At the DD-PBE0 level, chlorine substituting for oxygen in amorphous indium gallium zinc oxide (In:Ga:Zn = 2:2:1) (O site originally coordinated by Ga (1.93 Å), two In (2.09 and 2.15 Å) and Zn (2.15 Å)) (remark: a learned potential made the glass; not checked against measurements; one site in one model; one of its charges may have a lower form; includes a lasting rearrangement of the glass) shows a transition level below conduction band (+1/-1) of -0.11 eV.
At the DD-PBE0 level, substitutional Cl on the O site in amorphous In-Zn-O (In:Zn = 1:2) (O site, originally CN = 4 with r(Zn–O) = 1.96, 2.03 Å and r(In–O) = 2.06, 2.46 Å) (remark: a learned potential made the glass; not checked against measurements; one site in one model; one of its charges may have a lower form; the ion has left its site, so it's more like an interstitial near a neutral vacancy; includes a lasting rearrangement of the glass) shows a transition level below conduction band (+1/-1) of -0.26 eV.
According to r2SCAN+rVV10, an adatom of Cs on free-standing monolayer h-BN (remark: the electrons may not be bound; the conduction band edge is a weakly bound state; such values missed their lab check) has a transition level below conduction band (+1/0) of 2.14 eV.
According to HSE06 (relaxed in HSE06), substitutional N on the O site in amorphous Ga-Zn-O (Ga:Zn = 1:5) (4-fold O site, pre-defect Zn–O distances 1.85/1.94/2.02/2.44 Å) (remark: a learned potential made the glass; not checked against measurements, and a related check on crystals missed; the RPA puts such levels lower in energy; one site in one model; includes a lasting rearrangement of the glass) has a transition level below conduction band (+1/-1) of 0.82 eV.
At the HISS level, O_i in a-In-Zn-O (In:Zn = 1:5) (site stable as a peroxide at charge 0, O coordinated by In (2.16 Å) and In (2.21 Å), its partner O by Zn (1.97 Å) and Zn (2.00 Å)) (remark: a learned potential made the glass; not checked against measurements, and a related check on crystals missed; a single hole may be bound too weakly; one site in one model; includes a lasting rearrangement of the glass; a lower form of another sort isn't counted) shows a transition level below conduction band (0/-1) of 1.09 eV and a transition level above valence band (0/-1) of 1.77 eV.
According to HSE06, F on O's site in amorphous In-Zn oxide (In:Zn = 2:1) (at an O site originally bonded to Zn at 1.89 Å, Zn at 1.98 Å, In at 2.15 Å, In at 2.18 Å) (remark: a learned potential made the glass; not checked against measurements; one site in one model; one of its charges may have a lower form; includes a lasting rearrangement of the glass) has a transition level below conduction band (+1/-1) of -1.36 eV.
At the r2SCAN level, H_i in a-In-Ge-O (In:Ge = 5:1) (average over samples) (remark: a learned potential made the glass; not checked against measurements; the RPA puts such levels lower in energy; some of its traps are shallow in r2SCAN, and may ionise in a larger cell) shows a transition level below conduction band (+1/-1, between each charge's most stable site) of -0.94 eV.
At the DD-RSH-CAM level, interstitial Pd in Si2ON2 (Cmc21) (remark: a lower state may be missing; less sure for a partly filled d or f shell; a charge may not be stable; the carriers may be the host's own; the host's gap may be too wide; this method missed its lab check) shows a transition level below conduction band (-2/-4) of 0.22 eV.